First-principles data

Calculations on SiMe3(OEt) adsorbed on amorphous SiO2 with 4.1 Si-CH3 per nm² (coverage 0.69 per nm², intact) with r2SCAN+rVV10 (remark: one small patch, and a learned potential made the glass) yield a surface preparation energy (distortion to the adsorption geometry) of 0.10 eV, an energy cost of distorting the adsorbate from its free geometry to its adsorbed geometry of 0.04 eV, an interaction energy of the deformed adsorbate and surface of -0.72 eV and a nonlocal dispersion component of E$_{ads}$ of -0.58 eV.